Calculated properties

## an adlayer of acac on Ir(100), 1.86 nm² cell, acac: acetylacetonate
rev-vdW-DF2 results
remark: a forced packing, past saturation
Φ(θ = 5.4 nm⁻²): 4.73 eV
average Bader charge per adsorbate at a coverage of 5.4 nm⁻²: -0.62 e

## Co (P6_3/mmc, no. 194), freestanding 0.79 nm thick membrane with (0001) surface orientation, made, 4 atomic layers, with 9.6 H atoms/nm² adsorbed in an ordered layer on the top face
RPBE on rescaled PBEsol geometries results
remark: this method missed its lab check on elements' work functions
WF (avg. of top and bottom faces): 4.75 eV

## Cp/Al-terminated Ni2Al3(10-11), 1.21 nm² cell
rev-vdW-DF2 results
Φ(θ = 3.3 nm⁻²): 3.85 eV
average Bader charge per adsorbate at a coverage of 3.3 nm⁻²: -1.36 e
Φ(θ = 4.1 nm⁻²): 4.28 eV
average Bader charge per adsorbate at a coverage of 4.1 nm⁻²: -0.94 e
Φ(θ = 5.0 nm⁻²): 4.27 eV
average Bader charge per adsorbate at a coverage of 5.0 nm⁻²: -0.93 e

## clean CoSi2(111) (Si-Co-Si trilayer at the surface) after uptake of 12.8 Cl/nm², 1.10 nm² cell
rev-vdW-DF2//r²SCAN+rVV10 results
remark: a rebuilt layer, which a real surface needn't reach
φ: 5.41 eV
work function shift with respect to the unmodified surface: 0.11 eV

## an adlayer of atomic I on Al/Ru-terminated RuAl(110), 1.01 nm² cell
rev-vdW-DF2 results
Φ(θ = 6.9 nm⁻²): 4.65 eV
average Bader charge per adsorbate at a coverage of 6.9 nm⁻²: -0.32 e
Φ(θ = 7.9 nm⁻²): 4.27 eV
average Bader charge per adsorbate at a coverage of 7.9 nm⁻²: -0.33 e
Φ(θ = 8.9 nm⁻²): 4.58 eV
average Bader charge per adsorbate at a coverage of 8.9 nm⁻²: -0.32 e

## initially clean Rh(111) after adsorption of 5.4 S atoms per nm², 0.75 nm² cell
rev-vdW-DF2//r²SCAN+rVV10 results
remark: r2SCAN+rVV10 missed its lab check on level shifts; r2SCAN+rVV10's magnetism here may be an artefact
φ: 5.33 eV
work function shift with respect to the unmodified surface: -0.11 eV

## I-adsorbed ZrN(100) (θ = 1.2 I/nm², initially adsorbate-free surface), 0.84 nm² cell
r²SCAN+rVV10 results
φ: 3.80 eV
work function shift with respect to the unmodified surface: 1.52 eV

## Pt2Si (I4/mmm), free-standing 0.4 nm thick (001) film, 3 atomic layers, both faces Si-terminated
r²SCAN results
remark: this method missed its lab check on elements' work functions
electron work function: 5.21 eV